Within vdW-DF3-opt1, orthorhombic Hf2N2Se in #71 is found to have a V/N of 17.3 Å3/atom. Within r2SCAN meta-GGA, In8Al2P8BiSb in Pm is found to have an a-axis length of 7.313 Å, a lattice parameter b of 4.234 Å, a lattice parameter c of 17.37 Å, a theoretical density of 4.836 g cm⁻³, a mean nearest-neighbour (NN) spacing of 2.527 Å and a conventional-cell β of 97.99 deg. Within HSE12, orthorhombic Co2Fe8MnNi in #25 (constrained to the MnFe8Pt2Ni lattice) is found to have a net magnetic moment μ of 2.70 Bohr magnetons per atom. Within DFT (PBEsol), monoclinic AgAu2Pd4 in #5 (ordered, space group C2) is found to have a ΔHf of -0.06 eV/atom. Within TASK, beta-SnS in Cmcm is found to have an onset of the high-absorption region (α ≥ 10/μm) of 1.955 eV, a R at 589 nm of 41.57 %, an index of refraction at 589 nm of 4.456, a k (589 nm) of 0.857, an index of refraction at 193 nm of 1.335 and a k (193 nm) of 2.071. In experiments on SnS (orthorhombic), the refractive index is 3.6 (single crystal, infrared, extrapolated to zero wavelength, excluding lattice and free-carrier parts, infrared reflection). Within DFT (PBEsol), monoclinic CdPb3SSe3 in #8 is found to have a calculated direct gap Eg,dir of 0.726 eV. Within DFT (PBEsol), orthorhombic AuFe2Pd6 in #69 (without spin polarization) is found to have an a-axis length of 3.703 Å, a lattice parameter b of 11.64 Å, a lattice parameter c of 11.65 Å, a theoretical density of 12.53 g cm⁻³ and a mean nearest-neighbour (NN) spacing of 2.527 Å. orthorhombic Al2PtRu in #42 was studied in r2SCAN meta-GGA, where its density of electronic states g(E) within roughly 0.4 eV on either side of the Fermi level equals 0.224 states/eV per atom and its E_rel (reference: P4/mmm ordering, 67% unlike pairs) equals 30.86 meV per atom. Within HLE17, InAl5P2As4 in P3m1 (-1.5% biaxial strain in the (0001) plane) is found to have a calculated band gap of 1.51 eV. Within r2SCAN+rVV10, SrMn3O4 in Cmmm is found to have a density of electronic states g(E) within roughly 0.2 eV on either side of the Fermi level of 0.279 states/eV per atom, an electron spin polarization in an energy window around EF of -8.01 % and a max. atomic spin moment ms of 3.787 μB. orthorhombic CoFe5 in #38 was studied in DFT (PBEsol) (remark: doubtful), where its net magnetic moment μ equals 0.07 Bohr magnetons per atom. Within optPBE-vdW, monoclinic AsLiOSe in #8 (remark: without LO-TO splitting) is found to have a maximum zone-center phonon frequency (no LO-TO splitting) of 745 cm^-1.